Within scalar-relativistic ωB97M-V, an isolated pair of neutral In and Tl atoms (lowest electronic state found, head-on collision, by centre-of-mass energy) (remark: not checked against measurements; lacks spin-orbit coupling, which matters here) is found to have a r_min(E = 1 eV) of 2.217 Å, a r_min(E = 3 eV) of 2.060 Å, a r_min(E = 10 eV) of 1.819 Å, a r_min(E = 30 eV) of 1.568 Å and a r_min(E = 100 eV) of 1.287 Å.

an isolated neutral Ti–Rb atom pair (lowest state identified, atoms colliding head-on, vs. initial relative kinetic energy) was studied in scalar-relativistic LDA (remark: not checked against measurements), where its r_min(E = 1 eV) equals 2.062 Å, its r_min(E = 3 eV) equals 1.875 Å, its r_min(E = 10 eV) equals 1.620 Å, its r_min(E = 30 eV) equals 1.357 Å, its r_min(E = 100 eV) equals 1.059 Å and its r_min(E = 300 eV) equals 0.809 Å.

an isolated neutral C–Re atom pair (lowest state identified, atoms colliding head-on, vs. initial relative kinetic energy) was studied in scalar-relativistic MP2 (remark: not checked against measurements; lacks spin-orbit coupling, which matters here), where its r_min(E = 1 eV) equals 1.301 Å, its r_min(E = 3 eV) equals 1.266 Å, its r_min(E = 10 eV) equals 1.178 Å, its r_min(E = 30 eV) equals 1.038 Å and its r_min(E = 100 eV) equals 0.838 Å.

an isolated neutral P–Pb atom pair (lowest state identified, atoms colliding head-on, vs. initial relative kinetic energy) was studied in scalar-relativistic Hartree-Fock (remark: not checked against measurements), where its r_min(E = 300 eV) equals 0.849 Å, its r_min(E = 1000 eV) equals 0.605 Å and its r_min(E = 3000 eV) equals 0.4205 Å.

an isolated pair of neutral Zn and Cs atoms (lowest electronic state found, head-on collision, by centre-of-mass energy) was studied in scalar-relativistic MP2 (remark: not checked against measurements), where its r_min(E = 1 eV) equals 2.750 Å, its r_min(E = 3 eV) equals 2.273 Å, its r_min(E = 10 eV) equals 1.798 Å, its r_min(E = 30 eV) equals 1.457 Å, its r_min(E = 100 eV) equals 1.136 Å and its r_min(E = 300 eV) equals 0.891 Å.

Within scalar-relativistic Hartree-Fock, an isolated neutral Ru–W atom pair (lowest state identified, atoms colliding head-on, vs. initial relative kinetic energy) (remark: not checked against measurements; lacks spin-orbit coupling, which matters here) is found to have a r_min(E = 3 eV) of 1.943 Å, a r_min(E = 10 eV) of 1.631 Å, a r_min(E = 30 eV) of 1.403 Å and a r_min(E = 100 eV) of 1.162 Å.

Within scalar-relativistic ωB97M-V, an isolated pair of neutral Ca and Zn atoms (lowest electronic state found, head-on collision, by centre-of-mass energy) (remark: not checked against measurements) is found to have a r_min(E = 1000 eV) of 0.517 Å and a r_min(E = 3000 eV) of 0.3482 Å.

an isolated neutral P–I atom pair (lowest state identified, atoms colliding head-on, vs. initial relative kinetic energy) was studied in scalar-relativistic ωB97M-V (remark: not checked against measurements), where its r_min(E = 1 eV) equals 1.878 Å, its r_min(E = 3 eV) equals 1.796 Å, its r_min(E = 10 eV) equals 1.627 Å, its r_min(E = 30 eV) equals 1.403 Å, its r_min(E = 100 eV) equals 1.098 Å and its r_min(E = 300 eV) equals 0.821 Å.

Within scalar-relativistic LDA, an isolated neutral O–Bi atom pair (lowest state identified, atoms colliding head-on, vs. initial relative kinetic energy) (remark: not checked against measurements) is found to have a r_min(E = 300 eV) of 0.727 Å, a r_min(E = 1000 eV) of 0.509 Å and a r_min(E = 3000 eV) of 0.3426 Å.

an isolated neutral Mg–K atom pair (lowest state identified, atoms colliding head-on, vs. initial relative kinetic energy) was studied in scalar-relativistic LDA (remark: not checked against measurements), where its r_min(E = 1000 eV) equals 0.4136 Å and its r_min(E = 3000 eV) equals 0.2509 Å.

Within scalar-relativistic r²SCAN, an isolated neutral O–Cr atom pair (lowest state identified, atoms colliding head-on, vs. initial relative kinetic energy) (remark: not checked against measurements) is found to have a r_min(E = 1 eV) of 1.232 Å, a r_min(E = 3 eV) of 1.190 Å, a r_min(E = 10 eV) of 1.085 Å, a r_min(E = 30 eV) of 0.926 Å, a r_min(E = 100 eV) of 0.724 Å and a r_min(E = 300 eV) of 0.553 Å.

an isolated neutral Ta–Os atom pair (lowest state identified, atoms colliding head-on, vs. initial relative kinetic energy) was studied in scalar-relativistic Hartree-Fock (remark: not checked against measurements; lacks spin-orbit coupling, which matters here), where its r_min(E = 1 eV) equals 1.985 Å, its r_min(E = 3 eV) equals 1.839 Å, its r_min(E = 10 eV) equals 1.631 Å, its r_min(E = 30 eV) equals 1.430 Å and its r_min(E = 100 eV) equals 1.197 Å.

Within scalar-relativistic LDA, an isolated neutral C–K atom pair (lowest state identified, atoms colliding head-on, vs. initial relative kinetic energy) (remark: not checked against measurements) is found to have a r_min(E = 1 eV) of 1.610 Å, a r_min(E = 3 eV) of 1.433 Å, a r_min(E = 10 eV) of 1.179 Å, a r_min(E = 30 eV) of 0.960 Å, a r_min(E = 100 eV) of 0.735 Å and a r_min(E = 300 eV) of 0.515 Å.

an isolated neutral Mg–Xe atom pair (lowest state identified, atoms colliding head-on, vs. initial relative kinetic energy) was studied in scalar-relativistic r²SCAN (remark: not checked against measurements), where its r_min(E = 1000 eV) equals 0.539 Å and its r_min(E = 3000 eV) equals 0.3605 Å.

an isolated neutral Te–Bi atom pair (lowest state identified, atoms colliding head-on, vs. initial relative kinetic energy) was studied in scalar-relativistic LDA (remark: not checked against measurements; lacks spin-orbit coupling, which matters here), where its r_min(E = 1 eV) equals 2.049 Å, its r_min(E = 3 eV) equals 1.978 Å, its r_min(E = 10 eV) equals 1.821 Å, its r_min(E = 30 eV) equals 1.598 Å and its r_min(E = 100 eV) equals 1.309 Å.

an isolated neutral N–Ba atom pair (lowest state identified, atoms colliding head-on, vs. initial relative kinetic energy) was studied in scalar-relativistic r²SCAN (remark: not checked against measurements), where its r_min(E = 1 eV) equals 1.514 Å, its r_min(E = 3 eV) equals 1.449 Å, its r_min(E = 10 eV) equals 1.314 Å, its r_min(E = 30 eV) equals 1.141 Å, its r_min(E = 100 eV) equals 0.913 Å and its r_min(E = 300 eV) equals 0.680 Å.

Within scalar-relativistic CCSD(T), an isolated pair of neutral Rh and Ta atoms (lowest electronic state found, head-on collision, by centre-of-mass energy) (remark: not checked against measurements; lacks spin-orbit coupling, which matters here; less sure, as one determinant describes the pair poorly) is found to have a r_min(E = 100 eV) of 1.152 Å.

Within scalar-relativistic Hartree-Fock, an isolated neutral Nb–W atom pair (lowest state identified, atoms colliding head-on, vs. initial relative kinetic energy) (remark: not checked against measurements; lacks spin-orbit coupling, which matters here) is found to have a r_min(E = 3 eV) of 1.917 Å, a r_min(E = 10 eV) of 1.632 Å, a r_min(E = 30 eV) of 1.403 Å and a r_min(E = 100 eV) of 1.160 Å.

an isolated neutral B–V atom pair (lowest state identified, atoms colliding head-on, vs. initial relative kinetic energy) was studied in scalar-relativistic r²SCAN (remark: not checked against measurements), where its r_min(E = 300 eV) equals 0.4964 Å, its r_min(E = 1000 eV) equals 0.3082 Å and its r_min(E = 3000 eV) equals 0.1852 Å.

an isolated neutral Ni–La atom pair (lowest state identified, atoms colliding head-on, vs. initial relative kinetic energy) was studied in scalar-relativistic CCSD(T) (remark: not checked against measurements), where its r_min(E = 3000 eV) equals 0.4556 Å.

an isolated neutral As–Te atom pair (lowest state identified, atoms colliding head-on, vs. initial relative kinetic energy) was studied in scalar-relativistic r²SCAN (remark: not checked against measurements), where its r_min(E = 1000 eV) equals 0.665 Å and its r_min(E = 3000 eV) equals 0.4701 Å.

an isolated neutral B–Sc atom pair (lowest state identified, atoms colliding head-on, vs. initial relative kinetic energy) was studied in scalar-relativistic PBE0 (remark: not checked against measurements), where its r_min(E = 1 eV) equals 1.491 Å, its r_min(E = 3 eV) equals 1.356 Å, its r_min(E = 10 eV) equals 1.131 Å, its r_min(E = 30 eV) equals 0.924 Å, its r_min(E = 100 eV) equals 0.706 Å and its r_min(E = 300 eV) equals 0.4939 Å.

Within scalar-relativistic ωB97M-V, an isolated neutral Cl–Mn atom pair (lowest state identified, atoms colliding head-on, vs. initial relative kinetic energy) (remark: not checked against measurements) is found to have a r_min(E = 1000 eV) of 0.4729 Å and a r_min(E = 3000 eV) of 0.3149 Å.

Within scalar-relativistic LDA, an isolated neutral F–V atom pair (lowest state identified, atoms colliding head-on, vs. initial relative kinetic energy) (remark: not checked against measurements) is found to have a r_min(E = 1 eV) of 1.252 Å, a r_min(E = 3 eV) of 1.214 Å, a r_min(E = 10 eV) of 1.119 Å, a r_min(E = 30 eV) of 0.966 Å, a r_min(E = 100 eV) of 0.747 Å and a r_min(E = 300 eV) of 0.565 Å.